{"compound": "a-In–Ga–Zn–O with cation ratio In:Ga:Zn = 4:1:1", "system": "In atom (bonded to 5 O and 1 H; to 5 O without the defect; 1.99 Å from the defect) at an O vacancy holding one H (charge -1; as H on metal; the missing O was bonded to 2 In and 1 Ga; nearest metals In at 1.7 Å, In at 1.8 Å, In at 2.1 Å, In at 3.0 Å and In at 3.6 Å)", "method": "r2SCAN", "remark": "not checked against measurements; a learned potential made the glass; it may ionize in a larger cell; metals trap two of the electrons, and in HSE06 such forms are almost never as stable as charge +1; without the cell's charged background, about 0.2 eV higher per unit of positive charge; with the core hole its sign may differ", "initial-state In 1s core-level binding energy shift relative to the In average in the defect-free film [eV]": -0.12, "ΔE_B(In 1s, initial state) with respect to the same site in the defect-free cell [eV]": 0.05}
{"compound": "Mn on the Al site at the Σ3 (112)[11̄0] symmetric tilt grain boundary of CsCl-type RuAl", "system": "2.29 solute atoms per nm²", "method": "r2SCAN + Landauer transport", "remark": "this method missed its lab check on pure metals' clean boundaries; what a magnetic solute adds depends strongly on the functional; the functionals differ on the solute's moment; may not be converged", "additional specific resistance due to the solute [fΩ m²]": 0.252, "RA [fΩ m²]": 0.907, "⟨R⟩, average electron reflection probability [%]": 55.4, "Landauer conductance divided by cross-sectional area [×10¹⁵ S/m²]": 0.6105}
{"compound": "wz-AlN:Mg,Ge with 4.17% Mg and 4.17% Ge as percentages of all cation sites", "system": "stress-free, one quasi-random Al44Mg2Ge2N48 cell", "method": "PBEsol", "low-frequency dielectric constant for E ⊥ c, clamped cell": 8.35, "ε_33^S (static)": 9.88}
{"compound": "4H-SiC", "system": "Taᵢ center, net spin 1 μB at charge 0 and 0 μB at charge -1", "method": "DD-r2SCAN", "remark": "such values missed their lab check", "vertical transition energy for radiative electron capture, initial charge state 0 [eV]": 0.18, "vertical photoionization energy for electron emission from charge state -1 [eV]": 0.98, "vertical luminescence energy for valence-band hole capture, initial defect charge -1 [eV]": 2.52, "E_opt (vertical), hole photoionization to the valence band from charge 0 [eV]": 3.32}
{"compound": "F-precovered Mo(110) (10.7 F per nm²) with adsorbed H₂", "system": "1.12 nm² cell", "method": "r2SCAN+rVV10//rev-vdW-DF2", "remark": "the same calculation in rev-vdW-DF2 missed its lab check on clean surfaces; an adsorbed state may be short-lived; the layer has a lower arrangement that the search missed", "adsorption energy (negative values indicate binding) [eV]": -0.33}
{"compound": "monoclinic HfO₂", "system": "Ru_Hf center, net spin 2 μB at charge 0 and 1 μB at charge -1", "method": "DD-r2SCAN", "remark": "the host also self-traps holes; from an extrapolated curve; such barriers missed their lab check, and real ones can be far lower", "classical hole capture barrier at charge -1 from the configuration coordinate diagram [eV]": 1.57}
{"compound": "α-quartz SiO₂", "space_group": "P3₂21, no. 154", "system": "(v_O–v_Si) defect complex, charge -1, spin 1/2, about C1 symmetry, nucleus: O with 2 Si at 1.60 to 1.65 Å, 2.7 Å from the atom with the most spin", "method": "HSE06", "principal component of A(¹⁷O) with the smallest absolute value [MHz]": -3.87, "intermediate-magnitude principal value of the ¹⁷O hyperfine tensor [MHz]": -4.08, "¹⁷O principal hyperfine coupling constant (largest in magnitude) [MHz]": -9.12, "core correction A_1c to the ¹⁷O Fermi-contact hyperfine coupling [MHz]": 1.16}
{"compound": "amorphous phase of InGaZnO₄ (270 K/ps quench)", "system": "O atom (neighbours Zn at 1.91 Å (which has 4 O), Ga at 1.97 Å (5 O), In at 2.10 Å (5 O); 3.74 Å from the defect) at an O vacancy holding one H (charge -1; as H on metal; the missing O was bonded to 2 In and 2 Ga; nearest metals Ga at 2.1 Å, In at 2.4 Å, Ga at 2.4 Å, In at 2.8 Å and In at 3.2 Å)", "method": "r2SCAN", "remark": "not checked against measurements; a learned potential made the glass; it may ionize in a larger cell; metals trap two of the electrons, and in HSE06 such forms are almost never as stable as charge +1; includes a lasting rearrangement of the glass; without the cell's charged background, about 0.2 eV higher per unit of positive charge; with the core hole its sign may differ", "initial-state O 1s core-level binding energy shift relative to the O average in the defect-free film [eV]": -0.50, "ΔE_B(O 1s, initial state) with respect to the same site in the defect-free cell [eV]": -0.87}
{"compound": "fluorinated monoclinic ZrO2(-111), with 18.0 F per nm²", "system": "reaction ZrI* + 3 F* → Zr vacancy + ZrF3I(g) at a top Zr atom (originally bonded to already come out onto the surface, 6.4 Å from its site, and has 6 F), in a rebuilt form of the surface, 1.33 nm² cell", "method": "ωB97M-V//r2SCAN+rVV10", "remark": "not checked against measurements; the surface has many rebuilt forms, and lower ones may exist; the surface is metastable, as it has a lower form", "energy required for desorption of the etch product [eV]": 2.53}
{"compound": "amorphous Al2O3 with 7.2 F per nm²", "system": "F atom (bonded to Al of the surface) of intact adsorbed ClF3, coverage 0.90 per nm²", "method": "r2SCAN ΔSCF on r2SCAN+rVV10 geometries", "remark": "its lab check passed, but had no case like this; one small patch, and a learned potential made the glass; the surface is metastable, as it has a lower form; partly dissociated, with a bond stretched by over 18%; a bond of the surface opens", "F 1s binding energy (referenced to the vacuum level of the adsorbate-free surface, calibrated to one measured line) [eV]": 691.96}
{"compound": "dissociation of adsorbed H₂ into 2 H adatoms on Ru(0001) at an acetylacetonate coverage of 2.5 nm⁻²", "system": "1.59 nm² cell, acac: acetylacetonate", "method": "optB88-vdW//rev-vdW-DF2", "remark": "the same calculation in rev-vdW-DF2 missed its lab check on clean surfaces' barriers; the clean surface's cell may differ in width", "difference in gas-referenced transition-state energy between the covered and clean surfaces (covered − clean) [eV]": -0.04}
{"compound": "ZrC", "space_group": "Fm-3m", "system": "cleavage on the (110) plane, cut between atomic planes 1.67 Å apart, with Zr and C outermost on both sides", "method": "r2SCAN", "normal traction T_n at rigid opening δ = 0.15 Å [GPa]": 22.5, "normal traction T_n at rigid opening δ = 0.3 Å [GPa]": 36.0, "normal traction T_n at rigid opening δ = 0.45 Å [GPa]": 43.0, "normal traction T_n at rigid opening δ = 0.6 Å [GPa]": 45.3, "normal traction T_n at rigid opening δ = 0.8 Å [GPa]": 43.7, "normal traction T_n at rigid opening δ = 1.05 Å [GPa]": 38.1}